Calculations on the reaction Ga-O-H* + Ti(OMe)4 → Ga-O-Ti(OMe)3* + MeOH (next cycle's ligand exchange; following O-H* + GaMe3 → O-GaMe2* + CH4 and then O-GaMe2* + H2O → O-GaMe(OH)* + CH4 and then O-GaMe(OH)* + H2O → O-Ga(OH)2* + CH4; the grafted Ga is bonded to one O and one OH of the surface) on α-cristobalite SiO2(101) slab with 4.9 single Si–OH groups per square nanometer of surface (simulation box cross-sectional area: 1.63 nm2) with r2SCAN+rVV10 (remark: the reference surface relaxed to a lower form; the starting fragment isn't quite the equation's) yield a position of the slab's highest filled level on the vacuum scale following the reaction and release of any volatile product of -6.37 eV, a vacuum-referenced LUMO level of the slab after the step and desorption of any gaseous product of -2.24 eV and a shift in the cell's dipole toward the vacuum after the step and purge of any gaseous product, referenced to the pre-step surface of 0.54 e Å.